formula, symmetry, theory, remark, energy of mixing from ScZr2Al3 and ScHf2Al3 in the Imma structure [meV/atom]
ScHfZrAl3, #44, optB88-vdW, doubtful: it includes the strain energy of another functional's geometry, -0.425
Sc2HfZr3Al6, #44, HSE06, doubtful: it includes the strain energy of another functional's geometry, 3.215